First-principles data

DD-RSH-CAM gives Al-site Mn (Mn_Al) in AlGaSb₂ (P4̄m2) (an ordered alloy) a minimum Mn–Sb interatomic distance in charge state 0 of 2.72 Å, a Δr(Mn) from the lattice site, q = 0 of 0.01 Å, a minimum Mn–Sb interatomic distance in charge state -1 of 2.73 Å and a Δr(Mn) from the lattice site, q = -1 of 0.01 Å.